Nb4MoN5 [R-3m] (at 10 GPa) was studied in GGA-PBEsol (remark: doubtful), where its density of states N(E) averaged over approximately EF ± 0.2 eV equals 0.470 states/eV per atom.

Within r²SCAN+rVV10, BiVTe4 [P2/m] is found to have a density of states N(E) averaged over approximately EF ± 0.2 eV of 0.552 states/eV per atom, a spin polarization ratio near the Fermi energy of 18.62 % and a maximum site-projected spin moment of 1.614 Bohr magnetons.

VN [P63/mmc] (started as P63/mmc) was studied in RPBE, where its density of states N(E) averaged over approximately EF ± 0.2 eV equals 0.390 states/eV per atom.

Within MS2, Mn2SbPb [P-6m2] (+2% biaxial strain in the (0001) plane, other dimensions held) is found to have a density of states N(E) averaged over approximately EF ± 0.2 eV of 0.424 states/eV per atom, a mean Fermi speed of 6.107 10⁵ m/s, a spin polarization ratio near the Fermi energy of 6.35 % and a maximum site-projected spin moment of 3.616 Bohr magnetons.